First-principles data

We ran GGA-PBEsol on the band of the O-H stretch of weakly hydrogen-bonded OH bonded to Si (the lower in wavenumber of 2 such; one mode per cell) at the reacting site before the step Hf-O-H* + HfCl4 → Hf-O-HfCl3* + HCl (earlier: HfCl4 binds at O-H and loses Cl as HCl, then H2O replaces the grafted group's Cl with OH, releasing HCl (three times)) on (101) surface of α-cristobalite SiO2 with 4.9 Q³ silanols/nm² (in-plane cell area of 1.6 nm²) and found that its average length of the stretching bonds is 0.985 Å.
When the band of the symmetric N-H stretch of NH2 bonded to Si (4 modes per cell) at the reacting site before the step N-H* + HfCl4 → N-HfCl3* + HCl on Si(100)-(2×1), with one NH2 and one H on each dimer, and every NH2 on the same side of the row (1.2 nm² cell) is calculated with rev-vdW-DF2, the average length of the stretching bonds is 1.024 Å.